Compound & Functional & Density of states within about 0.4 eV of the Fermi level [states/eV per atom] \\
\hline
L12 NbRu3 & vdW-DF3-opt1 & 1.110 \\